First-principles data

hcp Ru, (20-21)[1-210] symmetric tilt GB, elongated normal to the grain boundary at 0 K with transverse dimensions constrained, 44-site bicrystal of least width 2.7 Å, boundaries separated by 13 Å, 450 eV plane-wave cutoff, strain based on the clean bicrystal's length, positive values tensile
functional: RPBE
normal stress at 13.5% strain: 32.0 GPa